## Ba1 Ca1 O6 Ru1 Sr1 in I-4
r2SCAN results
remark: doubtful: the cell and its end members may not have kept one structure
Ba₂CaRuO₆–Sr₂CaRuO₆ mixing energy (I4/m endmembers as reference): 9.725 meV per atom